Computed values

When Ir(CH2CHCH)(CO)3* → Ir(CO)3* + CH2CHCH* on Al/Ir-terminated IrAl(110) is calculated with rev-vdW-DF2, the d_TS(Ir-C), breaking bond is 3.44 Å, the TS imaginary mode frequency with a frozen slab (absolute value) is 10 1/cm, the transition-state net Bader charge of the adsorbate is -2.00 e and the ZPE correction to the forward barrier is 0.00 eV.